step AlH<sub>3</sub>(ad) + [Ni(tmeda)Cl<sub>2</sub>](ad) → AlH<sub>3</sub>Cl(ad) + [Ni(tmeda)Cl](ad) at the Al/Ni-terminated (110) face of NiAl, tmeda: tetramethylethylenediamine by rev-vdW-DF2 (remark: the saddle has no imaginary mode on a rigid slab; further bonds break past the saddle) => Ni-Cl distance in the transition state (breaking bond) 2.35 Å, Cl-Al distance in the transition state (forming bond) 3.35 Å, net Bader charge on the adsorbate in the transition state -0.49 e, zero-point correction to the forward barrier -0.03 eV